C7H9CuIN [No. 15] by r²SCAN+rVV10 => volume 10.8 Å3/atom
Tb5Rh4Ge10 [No. 127] by DFT (r2SCAN) => volume 19.1 Å3/atom